Within GGA-PBEsol, tetragonal Fe3Rh2 (space group #123) is found to have a density of 9.772 g/cm³, a mean distance to the nearest neighbour of 2.532 Å, a lattice constant a of 2.930 Å, a lattice constant c of 14.78 Å and a mean distance from the Rh site to its 12 nearest neighbours of 2.684 Å.